Calculated properties

We ran r²SCAN+D3(BJ)-ATM on the (11-20) surface of Ta4GaAlC2 (space group P-6m2) (4.6 Å film) and found that its surface energy is 2.97 J/m². When a (11-20) slab of Co3 Fe3 Ni1 (space group No. 160) (film thickness 4.9 Å) is calculated with PBEsol, the surface energy is 2.73 J/m². We ran PBEsol on a (110) slab of Mg2 N3 Ta1 (space group No. 15) (film thickness 14.9 Å) and found that its surface energy is 1.55 J/m². When a (11-20) slab of In1 Ir2 O6 (space group No. 162) (film thickness 7.7 Å) is calculated with r²SCAN (remark: doubtful: the cells may differ in a second way, such as a distortion that only some of them made, so their differences needn't come from the stated change), the surface energy is 1.62 J/m². We ran HSE06 on a (11-20) slab of C2 Ge1 V4 Zn1 (space group No. 187) (film thickness 4.4 Å) (remark: doubtful: it includes the strain energy of another functional's geometry) and found that its surface energy is 2.47 J/m². We ran LDA on a (11-20) slab of Hg1 Se1 Sn1 (space group No. 156) (film thickness 6.2 Å) (remark: doubtful: it includes the strain energy of another functional's geometry) and found that its surface energy is 0.46 J/m². When a (110) slab of Fe1 Ni3 (space group No. 123) (film thickness 3.5 Å) is calculated with PET-OMat-S (machine-learned potential), the surface energy is 2.37 J/m². When a (110) slab of In1 Pd4 Y5 (space group No. 123) (film thickness 9.9 Å) is calculated with HSE06 (remark: doubtful: it includes the strain energy of another functional's geometry), the surface energy is 1.06 J/m². We ran r²SCAN+D3(BJ)-ATM on a (100) slab of Ir1 Pt1 Si2 Y1 (space group No. 129) (film thickness 8.2 Å) (remark: doubtful: it includes the strain energy of another functional's geometry) and found that its surface energy is 2.07 J/m². When a (110) slab of Rh1 Ru1 Zr4 (space group No. 123) (film thickness 4.6 Å) is calculated with r²SCAN, the surface energy is 1.75 J/m². We ran HSE06 on the (10-10) surface of Cs3ClBr2 (space group P-3m1) (8.7 Å film) and found that its surface energy is 0.24 J/m². We ran r²SCAN+D3(BJ) on the (101) surface of Cs3Au2Br (space group P4/mmm) (8.0 Å film) (remark: doubtful: it includes the strain energy of another functional's geometry) and found that its surface energy is 0.35 J/m². When a (110) slab of ordered Mg0.5Zn0.5S (space group No. 122) (film thickness 5.9 Å) is calculated with HSE06, the surface energy is 0.57 J/m². We ran r²SCAN on a (100) slab of Ag2 Ge1 La1 Sn1 (space group No. 107) (film thickness 4.4 Å) and found that its surface energy is 1.04 J/m². We ran MEAM (force field) on the (100) surface of VNi8 (space group I4/mmm) (11.1 Å film) and found that its surface energy is 2.28 J/m². We ran r²SCAN on a (110) slab of Au1 Ba2 Cu1 (space group No. 38) (film thickness 9.7 Å) and found that its surface energy is 0.47 J/m². We ran PBEsol on a (001) slab of Ba1 Cu1 Sn2 (space group No. 63) (film thickness 6.9 Å) and found that its surface energy is 0.83 J/m². We ran PBEsol on a (010) slab of ordered W0.5Mo0.5 (space group No. 38) (film thickness 4.4 Å) and found that its surface energy is 3.22 J/m². We ran HSE06 on a (100) slab of Co4 Mn1 Ni4 (space group No. 139) (film thickness 3.7 Å) (remark: doubtful: it includes the strain energy of another functional's geometry) and found that its surface energy is 2.03 J/m². We ran PBEsol on the (100) surface of Ti4N3 (space group I4/mmm) (10.4 Å film) and found that its surface energy is 1.70 J/m². When the (110) surface of TiRuO3 (space group P21/m) (10.8 Å film) is calculated with PBEsol, the surface energy is 1.11 J/m². We ran HISS on a (100) slab of Co1 Ni1 Pd1 (space group No. 12) (film thickness 15.9 Å) (remark: doubtful: it includes the strain energy of another functional's geometry) and found that its surface energy is 1.28 J/m². When the (010) surface of Na3Sr2CaSb2Bi (space group Amm2) (7.0 Å film) is calculated with AM05 (remark: doubtful: it includes the strain energy of another functional's geometry), the surface energy is 0.70 J/m². We ran PBEsol on a (100) slab of Au2 Cu2 Sn1 (space group No. 127) (film thickness 13.8 Å) and found that its surface energy is 1.11 J/m². When a (11-20) slab of Cu2 Ni1 Ru1 (space group No. 160) (film thickness 7.7 Å) is calculated with HSE03 (remark: doubtful: it includes the strain energy of another functional's geometry), the surface energy is 2.06 J/m². When a (001) slab of Ir1 Sn1 Y1 (space group No. 62) (film thickness 4.0 Å) is calculated with HSE12s (remark: doubtful: it includes the strain energy of another functional's geometry), the surface energy is 1.26 J/m². When the (100) surface of InAlTe3 (space group P21/c) (12.4 Å film) is calculated with PET-OMAD-S (machine-learned potential), the surface energy is 0.15 J/m². When the (001) surface of orthorhombic SrSnO3 (space group Pnma) (8.6 Å film) is calculated with MACE-MPA-0 (machine-learned potential), the surface energy is 1.11 J/m². When a (11-20) slab of Al2 Ce1 Ge2 (space group No. 164) (film thickness 8.5 Å) is calculated with PET-OMat-S (machine-learned potential), the surface energy is 0.84 J/m². When a (100) slab of Ni6 Pt1 Zn2 (space group No. 12) (film thickness 3.8 Å) is calculated with vdW-DF (remark: doubtful: it includes the strain energy of another functional's geometry), the surface energy is 1.98 J/m². We ran PET-MAD-S 1.6 (machine-learned potential) on a (11-20) slab of Ag1 Au1 Ba1 Mg1 (space group No. 160) (film thickness 9.5 Å) and found that its surface energy is 0.68 J/m². When a (100) slab of Pb2 Pd1 (space group No. 140) (film thickness 6.9 Å) is calculated with HSE06 (remark: doubtful: it includes the strain energy of another functional's geometry), the surface energy is 0.46 J/m².